DFT-HSE06 predicts that Pd on Ga's site in zinc-blende GaAs in F-43m (charge 0, spin 3/2, about Td symmetry, nucleus: Pd with 4 As at 2.45 to 2.46 Å, part of the defect and with the most spin) (remark: transition-metal guests' couplings missed their lab check; the ground state is unsure; the orbital term is left out, and may be large) has a ¹⁰⁵Pd axial hyperfine constant b (with A∥ = a + 2b) of 0.00 MHz.

DFT-r2SCAN predicts that an In atom (bonded to 5 O; to 6 O without the defect; 2.65 Å from the defect) at an O vacancy (charge +2; the missing O was bonded to 1 In and 3 Zn; nearest metals Zn at 2.2 Å, Zn at 2.4 Å, Zn at 2.4 Å, In at 2.6 Å and Zn at 3.1 Å) in amorphous In-Zn oxide (In:Zn = 1:3) (remark: not checked against measurements; a learned potential made the glass; without the cell's charged background, about 0.2 eV higher per unit of positive charge; with the core hole its sign may differ) has a ΔEB(In 1s, initial state) with respect to the pristine-film In average of 0.33 eV and an initial-state In 1s core-level binding energy shift relative to the same atom in the defect-free structure of 0.33 eV.

DFT-r2SCAN predicts that an additional O atom in a-W50Si20N30 (in one simulation cell, at the energetically most favorable site, 2.04, 2.05, 2.07 and 2.18 Å from neighboring W atoms) (remark: a learned potential made the glass) has a lowest of the three O vibrational frequencies with host atoms fixed of 493 cm-1, a median of the three oxygen vibration frequencies in the frozen-host approximation of 557 cm-1 and a vibrational frequency ν_max of O (highest of 3 modes, fixed host) of 588 cm-1.

DD-PBE0 on HSE06 geometries predicts that N on C's site next to S on C's site in 4H-SiC in P63mc (4H polytype, charge 0, spin 1/2, on the hexagonal site of C and the quasi-cubic site of C, about Cs symmetry, nucleus: C with 4 Si at 1.89 to 1.90 Å, 3.56 Å from the atom with the most spin) (remark: probably depends on the cell's size) has a carbon-13 contact hyperfine coupling of 31.6 MHz, a ¹³C anisotropic hyperfine parameter b (A∥ = a + 2b) of 0.12 MHz and a spin-up minus spin-down electron count in the atom's Voronoi cell of 0.006 electrons.

HSE06-D3(BJ)//r2SCAN+rVV10 predicts that the reaction Zr(CH3)2* + F* + CH4(g) → Zr(CH3)3* + HF(g) at a top Zr atom (originally bonded to 6 F; already out on the surface, 6.4 Å from its lattice site) on fluorinated m-ZrO2(-111) with 18.0 F/nm² (on a reconstructed surface, cell area 1.33 nm²) (remark: not checked against measurements; includes a rearrangement of the surface; the last uptake includes an O atom's return to its site; the surface has many rebuilt forms, and lower ones may exist; the surface is metastable, as it has a lower form) has a ΔE_rxn for the ligand-uptake step of 2.27 eV.

DFT-r2SCAN gives one impact of a neutral 50 eV Ar atom on Mo(110), with half a layer of O in threefold hollows (2×1) (incident along the normal, aimed at a point 0.1 Å from the middle of the widest gap between the top atoms, on a line that passes 1.57 Å from Mo 0.1 Å below the top and 1.60 Å from Mo 0.1 Å below the top, slab at 0 K, at the moment of the greatest force on the projectile) (remark: not checked against measurements; one trajectory, not a mean) a P.E. w.r.t. the resting slab and a non-interacting projectile of 29.67 eV.

r2SCAN+rVV10//rev-vdW-DF2 predicts that RuF5* dissociation to RuF4* + F* on the (100) face of Al-terminated RuAl carrying 5.6 CH3 per nm² (slab cell with a surface area of 1.07 nm²) (remark: the same calculation in rev-vdW-DF2 missed its lab check on clean surfaces' barriers; the layer rearranges into a higher form than its reference, and a lower one may exist) has an activation barrier relative to the adsorbed reactant of 0.69 eV, a reverse activation barrier from the separately adsorbed products of 2.33 eV and a ΔΔE_TS (covered − clean, each vs. gas phase) of 1.43 eV.

rev-vdW-DF2 predicts that the band of the umbrella of CH3 bonded to C (mixed with the wag of CH2 bonded to C and O; 2 modes per cell) at the reacting site after the step O-H* + SiMe3(OEt) → O-SiMe2(OEt)* + CH4 on amorphous SiO2 with a surface OH density of 4.1 nm⁻² (1.5 nm² per periodic cell) (remark: such values missed their lab check in r2SCAN+rVV10; one small patch, and a learned potential made the glass; the product may have lower forms) has an intensity-weighted band centre (harmonic) of 1364 cm-1.